First-principles data

At the LAK level, Mg4 Pb4 S3 Se4 Te1 (P1) (remark: doubtful: it includes the strain energy of another functional's geometry) shows an energy of mixing from MgPbSSe and MgPbTeSe in the C2/m structure of 5.947 meV/atom.